RPBE on r2SCAN geometries predicts that La incorporated on the Ni sublattice in trinickel silicide (space group Pm-3m) (remark: not checked against measurements) has a solution energy of La relative to bulk La and bulk Ni of 3.63 eV.